Computed values

fcc cobalt; rSCAN; net magnetization 1.82 Bohr magnetons per atom; vs lab value: saturation moment per atom 1.7 μB (close-packed cubic)